DFT results

formula  space group  method  ΔE_g^DFT (initial phase → rutile phase) [eV]  ΔV/V_initial (initial phase → rutile phase) [%]
β-SrBr2  Fm-3m  the relaxation of a second structure type (r2SCAN)  0.27  16.2